| formula | system | method | remark | reaction energy for O scavenging from this site by the electrode, interstitial incorporation in its interior (negative = exothermic) [eV] | scavenging energy for moving this site's O into an existing N vacancy in the electrode (negative = favourable) [eV] |
|---|---|---|---|---|---|
| oxygen vacancy in TaN(001)/a-SiO₂/TaN(001) stack with oxygen content raised by 4.0 atoms per nm² | at interface 1, 2.2 Å away from the last atomic plane of the electrode, bonded to 1×Si and 1×Ta, 8.0×10¹³ cm⁻² | DFT (PBEsol) | one site in one model; in the electrode's N vacancy, the O ends in a void beside the site; not checked against measurements | 5.30 | 4.74 |